Within rev-vdW-DF2, a Nb(CH3)3Cl2 adsorbate on Si-terminated NbSi2(10-12) bearing 9.8 H atoms nm⁻² (in-plane cell area 1.53 nm²) (remark: the layer rearranges into a higher form than its reference, and a lower one may exist) is found to have a longest Nb–C bond in the adsorbed species of 2.60 Å, a Nb–H bond length in the adsorbate of 2.20 Å, a C–H bond length in the adsorbate of 1.14 Å and a longest Nb–Cl bond in the adsorbed species of 2.62 Å.